Computed values

compound, space group, method, oxygen 2p occupation number per atom, centre of gravity of the occupied O 2p states with respect to the top of the valence band [eV]
CoMoO6Se, #18, r2SCAN+U+rVV10, 4.8, -3.14